DFT (r2SCAN) predicts that S6SbSc2Tl3 (space group C2/m, no. 12) has an energy spacing of the two uppermost valence bands of 0.44 eV.

DFT (r2SCAN) gives LiNiPaS3 (space group P21/m, no. 11) an energy spacing of the two uppermost valence bands of 0.00 eV.

DFT (r2SCAN) predicts that KO12P4Rh (space group C2/m, no. 12) has an energy spacing of the two uppermost valence bands of 0.00 eV.

r2SCAN+rVV10 predicts that GeS (space group P63mc) has an energy spacing of the two uppermost valence bands of 2.03 eV.

DFT (r2SCAN) gives Ga3O14SbSi2Sr3 (space group P321, no. 150) an energy spacing of the two uppermost valence bands of 0.00 eV.

DFT (r2SCAN) gives Ga4CO4 (space group Cmc21) an energy spacing of the two uppermost valence bands of 0.00 eV.

DFT (r2SCAN) gives Mg4S6Sn (space group Cc, no. 9) an energy spacing of the two uppermost valence bands of 0.06 eV.

r2SCAN+rVV10 gives Ag3At2Cl (space group Imm2) an energy spacing of the two uppermost valence bands of 0.74 eV.

DFT (r2SCAN) predicts that F3Ge3O4P (space group R3, no. 146) has an energy spacing of the two uppermost valence bands of 0.00 eV.

r2SCAN+rVV10 gives C3H7N3O5 (space group C2/c, no. 15) an energy spacing of the two uppermost valence bands of 0.00 eV.

DFT (r2SCAN) predicts that Na2O2Pd (space group Immm, no. 71) has an energy spacing of the two uppermost valence bands of 0.93 eV.

DFT (r2SCAN) gives O6Pb2TaTl (space group C2/m, no. 12) an energy spacing of the two uppermost valence bands of 0.30 eV.